First-principles data

DFT (PBEsol) gives Pb7S5SeTe (R3m) an arithmetic mean of the Voigt and Reuss shear moduli of 31.38 GPa, a Hill Young's modulus E<sub>H</sub> of 79.45 GPa, an elastic constant C<sub>11</sub> of 96.67 GPa, an elastic constant C<sub>12</sub> of 29.70 GPa and an elastic constant C<sub>13</sub> of 43.95 GPa.
DFT (PBEsol) gives LuInSe<sub>2</sub> (Cm) (remark: doubtful: it relaxed to a cell whose proportions differ from the given one's by over 8%) an arithmetic mean of the Voigt and Reuss shear moduli of 23.76 GPa, a Hill Young's modulus E<sub>H</sub> of 60.21 GPa, an elastic constant C<sub>11</sub> of 70.81 GPa, an elastic constant C<sub>12</sub> of 23.74 GPa and an elastic constant C<sub>13</sub> of 27.79 GPa.
DFT (PBEsol) gives Li3AgCl4 (I-42m) an arithmetic mean of the Voigt and Reuss shear moduli of 6.58 GPa, a Hill Young's modulus E<sub>H</sub> of 18.28 GPa, an elastic constant C<sub>11</sub> of 32.66 GPa, an elastic constant C<sub>12</sub> of 25.37 GPa and an elastic constant C<sub>13</sub> of 24.83 GPa.
vdW-DF2 gives IrAlF<sub>6</sub> (R-3) an arithmetic mean of the Voigt and Reuss shear moduli of 39.37 GPa, a Hill Young's modulus E<sub>H</sub> of 95.10 GPa, an elastic constant C<sub>11</sub> of 97.55 GPa, an elastic constant C<sub>12</sub> of 7.62 GPa and an elastic constant C<sub>13</sub> of 46.25 GPa.
DFT (LDA) gives Hg4S3Te (R3m) an arithmetic mean of the Voigt and Reuss shear moduli of 13.12 GPa, a Hill Young's modulus E<sub>H</sub> of 36.73 GPa, an elastic constant C<sub>11</sub> of 82.45 GPa, an elastic constant C<sub>33</sub> of 92.66 GPa, an elastic constant C<sub>44</sub> of 11.44 GPa and a Voigt-Reuss-Hill Poisson ratio ν<sub>VRH</sub> of 0.399.
PET-OMat-S (machine-learned potential) predicts that Ti<sub>3</sub>Co<sub>2</sub>PtGe<sub>3</sub> (R32) has an arithmetic mean of the Voigt and Reuss shear moduli of 68.12 GPa, a Hill Young's modulus E<sub>H</sub> of 178.9 GPa, a highest zone-center phonon frequency of the computed cell of 286.5 1/cm, an enthalpy of mixing ΔH<sub>mix</sub> from the P-6m2 end members TiPtGe and TiCoGe of -7.208 meV atom⁻¹, a Voigt-Reuss-Hill Poisson ratio ν<sub>VRH</sub> of 0.314 and an isotropic aggregate V<sub>P</sub> of 5.379 km/s.
SevenNet-l3i5 (machine-learned potential) gives CdHg<sub>4</sub>S<sub>3</sub>Te<sub>2</sub> (Cm) an arithmetic mean of the Voigt and Reuss shear moduli of 12.22 GPa, a Hill Young's modulus E<sub>H</sub> of 33.34 GPa, a highest zone-center phonon frequency of the computed cell of 257.7 1/cm, a Voigt-Reuss-Hill Poisson ratio ν<sub>VRH</sub> of 0.365, an isotropic aggregate V<sub>P</sub> of 2.885 km/s and a transverse acoustic velocity v<sub>T</sub> in polycrystalline form of 1.331 km/s.
MACE-MPA-0 (machine-learned potential) gives YTa<sub>3</sub>Al<sub>8</sub> (R3m) an arithmetic mean of the Voigt and Reuss shear moduli of 82.30 GPa, a Hill Young's modulus E<sub>H</sub> of 209.9 GPa, an elastic constant C<sub>11</sub> of 264.0 GPa, an elastic constant C<sub>12</sub> of 108.8 GPa, an elastic constant C<sub>13</sub> of 93.61 GPa and an elastic constant C<sub>33</sub> of 281.1 GPa.
PET-MAD-S 1.6+D3(BJ) (machine-learned potential) gives In4Te2SeS (R3m) an arithmetic mean of the Voigt and Reuss shear moduli of 15.67 GPa, a Hill Young's modulus E<sub>H</sub> of 39.63 GPa, an elastic constant C<sub>11</sub> of 63.28 GPa, an elastic constant C<sub>12</sub> of 20.51 GPa, an elastic constant C<sub>13</sub> of 13.98 GPa and an elastic constant C<sub>33</sub> of 38.45 GPa.
PET-OMAD-S (machine-learned potential) gives LaPtSb (F-43m) an arithmetic mean of the Voigt and Reuss shear moduli of 27.97 GPa, a Hill Young's modulus E<sub>H</sub> of 76.63 GPa, an elastic constant C<sub>11</sub> of 160.2 GPa, an elastic constant C<sub>12</sub> of 67.02 GPa, an elastic constant C<sub>44</sub> of 19.63 GPa and a Voigt-Reuss-Hill Poisson ratio ν<sub>VRH</sub> of 0.370.
PET-MAD-S 1.6 (machine-learned potential) predicts that BaLa<sub>2</sub>Se<sub>4</sub> (Fd-3m) has an arithmetic mean of the Voigt and Reuss shear moduli of 8.60 GPa, a Hill Young's modulus E<sub>H</sub> of 24.08 GPa, an elastic constant C<sub>11</sub> of 44.17 GPa, an elastic constant C<sub>12</sub> of 37.76 GPa, an elastic constant C<sub>44</sub> of 16.25 GPa and a Voigt-Reuss-Hill Poisson ratio ν<sub>VRH</sub> of 0.399.
DFT (LDA) predicts that VPtGa (F-43m) has an arithmetic mean of the Voigt and Reuss shear moduli of 61.01 GPa, a Hill Young's modulus E<sub>H</sub> of 165.1 GPa, an elastic constant C<sub>11</sub> of 241.9 GPa, an elastic constant C<sub>12</sub> of 160.0 GPa and an elastic constant C<sub>44</sub> of 79.65 GPa.
PET-OMat-S (machine-learned potential) predicts that HfZrPdZn (P4mm) has an arithmetic mean of the Voigt and Reuss shear moduli of 33.71 GPa, a Hill Young's modulus E<sub>H</sub> of 92.07 GPa, an elastic constant C<sub>11</sub> of 144.5 GPa, an elastic constant C<sub>12</sub> of 104.2 GPa, an elastic constant C<sub>13</sub> of 100.6 GPa and an elastic constant C<sub>33</sub> of 131.3 GPa.
AM05 gives LaAlCl<sub>6</sub> (Fm-3m) an arithmetic mean of the Voigt and Reuss shear moduli of 15.95 GPa, a Hill Young's modulus E<sub>H</sub> of 42.22 GPa, an elastic constant C<sub>11</sub> of 99.95 GPa, an elastic constant C<sub>12</sub> of 9.83 GPa and an elastic constant C<sub>44</sub> of 6.54 GPa.
SevenNet-0 (machine-learned potential) gives NaLiSeO4 (I-4) an arithmetic mean of the Voigt and Reuss shear moduli of 11.14 GPa, a Hill Young's modulus E<sub>H</sub> of 29.85 GPa, an elastic constant C<sub>11</sub> of 45.83 GPa, an elastic constant C<sub>12</sub> of 22.86 GPa, an elastic constant C<sub>13</sub> of 26.14 GPa and an elastic constant C<sub>33</sub> of 37.91 GPa.
MACE-MPA-0 (machine-learned potential) predicts that YSc<sub>2</sub>In<sub>3</sub>Se<sub>6</sub> (C2/m) has an arithmetic mean of the Voigt and Reuss shear moduli of 23.10 GPa, a Hill Young's modulus E<sub>H</sub> of 56.43 GPa, a highest zone-center phonon frequency of the computed cell of 241.8 1/cm, an enthalpy of mixing ΔH<sub>mix</sub> from the R-3m end members ScInSe<sub>2</sub> and YInSe<sub>2</sub> of 5.458 meV atom⁻¹, a Voigt-Reuss-Hill Poisson ratio ν<sub>VRH</sub> of 0.222 and an isotropic aggregate V<sub>P</sub> of 3.551 km/s.
PET-OMAD-S (machine-learned potential) gives BaCdIn<sub>3</sub> (I4mm) an arithmetic mean of the Voigt and Reuss shear moduli of 19.12 GPa, a Hill Young's modulus E<sub>H</sub> of 49.39 GPa, an elastic constant C<sub>11</sub> of 57.73 GPa, an elastic constant C<sub>12</sub> of 24.89 GPa, an elastic constant C<sub>13</sub> of 30.18 GPa and an elastic constant C<sub>33</sub> of 73.15 GPa.
PET-OMAD-S (machine-learned potential) gives Lu2Sc4Bi3Te3 (C2/m) an arithmetic mean of the Voigt and Reuss shear moduli of 21.89 GPa, a Hill Young's modulus E<sub>H</sub> of 58.50 GPa, a highest zone-center phonon frequency of the computed cell of 197.7 1/cm, a Voigt-Reuss-Hill Poisson ratio ν<sub>VRH</sub> of 0.336, an isotropic aggregate V<sub>P</sub> of 3.311 km/s and a transverse acoustic velocity v<sub>T</sub> in polycrystalline form of 1.644 km/s.
PET-OMat-S (machine-learned potential) predicts that Ti<sub>2</sub>ZnN (R-3m) has an arithmetic mean of the Voigt and Reuss shear moduli of 81.93 GPa, a Hill Young's modulus E<sub>H</sub> of 201.3 GPa, an elastic constant C<sub>11</sub> of 267.3 GPa, an elastic constant C<sub>12</sub> of 54.25 GPa, an elastic constant C<sub>13</sub> of 67.21 GPa and an elastic constant C<sub>33</sub> of 205.9 GPa.
PET-MAD-S 1.6 (machine-learned potential) predicts that BaScSiF (P4/nmm) has an arithmetic mean of the Voigt and Reuss shear moduli of 24.98 GPa, a Hill Young's modulus E<sub>H</sub> of 63.41 GPa, an elastic constant C<sub>11</sub> of 100.5 GPa, an elastic constant C<sub>12</sub> of 22.06 GPa, an elastic constant C<sub>13</sub> of 31.70 GPa and an elastic constant C<sub>33</sub> of 53.70 GPa.
MACE-MPA-0 (machine-learned potential) gives Ta<sub>2</sub>Ru<sub>6</sub>Al<sub>3</sub>Zn (I4mm) an arithmetic mean of the Voigt and Reuss shear moduli of 112.5 GPa, a Hill Young's modulus E<sub>H</sub> of 285.9 GPa, a highest zone-center phonon frequency of the computed cell of 322.2 1/cm, an enthalpy of mixing ΔH<sub>mix</sub> from the P4/mmm end members TaRu<sub>3</sub>Al<sub>2</sub> and TaRu<sub>3</sub>Zn<sub>2</sub> of 0.957 meV atom⁻¹, a Voigt-Reuss-Hill Poisson ratio ν<sub>VRH</sub> of 0.271 and an isotropic aggregate V<sub>P</sub> of 5.811 km/s.
MACE-MPA-0 (machine-learned potential) gives TaVPd<sub>2</sub>Al<sub>2</sub> (P-4m2) an arithmetic mean of the Voigt and Reuss shear moduli of 26.48 GPa, a Hill Young's modulus E<sub>H</sub> of 73.81 GPa, an elastic constant C<sub>11</sub> of 157.1 GPa, an elastic constant C<sub>12</sub> of 91.31 GPa, an elastic constant C<sub>13</sub> of 96.07 GPa and an elastic constant C<sub>33</sub> of 157.7 GPa.
PET-OMat-S (machine-learned potential) gives MgZn<sub>2</sub>Cd<sub>2</sub>Te<sub>5</sub> (P1) an arithmetic mean of the Voigt and Reuss shear moduli of 16.25 GPa, a Hill Young's modulus E<sub>H</sub> of 42.52 GPa, a highest zone-center phonon frequency of the computed cell of 236.8 1/cm, an enthalpy of mixing ΔH<sub>mix</sub> from the I-4 end members MgZn<sub>4</sub>Te<sub>5</sub> and MgCd<sub>4</sub>Te<sub>5</sub> of 2.242 meV atom⁻¹, a Voigt-Reuss-Hill Poisson ratio ν<sub>VRH</sub> of 0.308 and an isotropic aggregate V<sub>P</sub> of 3.390 km/s.
SevenNet-l3i5+D3(BJ) (machine-learned potential) predicts that In<sub>4</sub>AlAs<sub>3</sub>Sb<sub>2</sub> (Cm) has an arithmetic mean of the Voigt and Reuss shear moduli of 18.15 GPa, a Hill Young's modulus E<sub>H</sub> of 48.79 GPa, a Voigt-Reuss-Hill Poisson ratio ν<sub>VRH</sub> of 0.344, an estimated Vickers hardness (empirical correlation) of 2.741 GPa, an isotropic aggregate V<sub>P</sub> of 3.782 km/s and a transverse acoustic velocity v<sub>T</sub> in polycrystalline form of 1.845 km/s.